Calculated properties

Q: What does PBEsol give for B2 AgCd (110) (14.1-Å-thick slab) (remark: doubtful: the cells may differ in a second way, such as a distortion that only some of them made, so their differences needn't come from the stated change)?
A: The vacuum work function is 4.4 eV.